- Mg2Pd2Al in Immm, +1.5% uniaxial strain along [001]: HSE06 density of states within about 0.2 eV of the Fermi level 0.329 states/eV per atom, energy relative to the unstrained cell 0.580 meV/atom, uniaxial stress, positive in tension 1.137 GPa
- ZrMg2Ga in I4/mmm: OFR2 density of states within about 0.2 eV of the Fermi level 0.951 states/eV per atom, mean Fermi velocity 3.353 10⁵ m/s
- Ga2AlAsSb2 in P3m1, under uniaxial strain of +1.5% in the [0001] direction: GGA-PBEsol density of states within about 0.2 eV of the Fermi level 0.035 states/eV per atom, energy relative to the unstrained cell 1.896 meV/atom, uniaxial stress, positive in tension 1.514 GPa
- FrNiH in Cmcm, at the lattice parameters of FrPdH: optB88-vdW density of states within about 0.2 eV of the Fermi level 0.704 states/eV per atom
- SrCu2GaSn in Imm2, on the lattice of SrAg2GaSn: r²SCAN density of states within about 0.2 eV of the Fermi level 0.498 states/eV per atom
- AlB3P2As2 in P3m1: GGA-PBEsol density of states within about 0.2 eV of the Fermi level 0.216 states/eV per atom, shear modulus (Hill average) 69.79 GPa, Young's modulus (Hill average) 174.5 GPa, elastic constant C11 197.1 GPa, elastic constant C12 53.09 GPa, elastic constant C13 67.76 GPa
- NbHf2SiC4 in P3m1: WC density of states within about 0.2 eV of the Fermi level 0.422 states/eV per atom
- NbW2Mo in Fm-3m: r2SCAN-L density of states within about 0.2 eV of the Fermi level 0.447 states/eV per atom, mean Fermi velocity 7.706 10⁵ m/s